Computed values

formula, symmetry, case, lab value, method, remark, result
TiNiSi4, R-3m, -0.75% uniaxial strain along [11-20], -, DFT (r2SCAN), -, lowest zone-centre optic mode frequency (negative when imaginary) 155.1 cm^-1
monoclinic H2HgF4, C2/m, -, -, GW (G₀W₀@HSE06), -, calculated energy band gap 6.58 eV
GaAlSb2, Pmm2, -, -, DFT-PBEsol, -, compression modulus 53 GPa
rammelsbergite (NiAs2), Pnnm, -, -, DFT-PBEsol, -, EPC constant λ 0.278; electronic MFP λ_e (T = 300 K) 10.19 nm
monoclinic Ga4TeSeS2, Cm, -, -, SCAN, -, calculated energy band gap 1.23 eV
orthorhombic SiO2, C222_1, "uniaxial ε_[001] = +4.5%, ε_⊥ = 0", "unstrained SiO2 (quartz, P3121): band gap = 9.0 eV (approximate)", r2SCAN+D3(BJ), doubtful: the cell's symmetry or starting geometry may have kept it from a lower structure, calculated energy band gap 6.24 eV
cubic Hf4O (hafnium oxide), Pm-3m, -, -, r2SCAN+rVV10, -, electronic DOS in a window of about ±0.2 eV centered on the Fermi energy 0.636 states/eV per atom
trigonal HfWC (hafnium tungsten carbide), P31m, -, -, PET-OMAD-S (machine-learned potential), -, volume per atom 13.8 Å^3/atom
ZrSe5, Cmcm, -, -, rVV10, -, volume per atom 27.1 Å^3/atom
tetragonal Ba2ScO3F, P4/nmm, "uniaxial ε_[001] = -2.4%, ε_⊥ = 0", -, PET-OMat-S (machine-learned potential), -, E_strain 3.773 meV per atom; uniaxial stress σ (positive in tension) -3.044 GPa
Lu2SnSe, R-3m, on the lattice of La2SnSe, -, DFT-PBEsol, -, "electronic DOS in a window of about ±0.2 eV centered on the Fermi energy 0.225 states/eV per atom; average band velocity magnitude at E_F 4.465 10⁵ m/s; isotropically averaged Drude plasma energy 1.909 eV; ħω_p,ab 2.022 eV; unscreened plasma frequency along c 1.662 eV; directionally averaged resistivity–mean free path product 67.95 10⁻¹⁶ Ω m²"
tetragonal AlGe2Sb, I-42d, +1.6% biaxial strain parallel to (001), -, QSGW, -, calculated smallest valence-to-conduction band gap at the same k-point 0.727 eV
trigonal Y2CN2O2, P-3m1, +3% biaxial strain parallel to (0001), -, HSE06+BSE, -, E_b^exc of the direct-exciton ground state 0.693 eV; BSE refractive index at 589 nm 2.050
tetragonal Cu2HgSiS4, I-42m, -, -, DFT-PBEsol, -, stiffness matrix element C13 71.02 GPa; stiffness matrix element C33 104.9 GPa; stiffness matrix element C44 39.40 GPa; Voigt-Reuss-Hill Poisson ratio ν_VRH 0.340; polycrystalline longitudinal elastic wave velocity v_l 4.837 km s⁻¹; polycrystalline transverse sound velocity 2.379 km s⁻¹
rhombohedral TaSiC2, R3m, -, -, DFT-PBEsol, -, electronic DOS in a window of about ±0.2 eV centered on the Fermi energy 0.388 states/eV per atom; average band velocity magnitude at E_F 3.666 10⁵ m/s; G_H 92.26 GPa; E_Hill 241.3 GPa; stiffness matrix element C11 399.5 GPa; stiffness matrix element C12 122.8 GPa
orthorhombic WGe5C6, C222, -, -, DFT-PBEsol, -, electronic DOS in a window of about ±0.4 eV centered on the Fermi energy 0.321 states/eV per atom; G_H 105.8 GPa; E_Hill 264.9 GPa; Voigt-Reuss-Hill Poisson ratio ν_VRH 0.252; polycrystalline longitudinal elastic wave velocity v_l 6.772 km s⁻¹; polycrystalline transverse sound velocity 3.900 km s⁻¹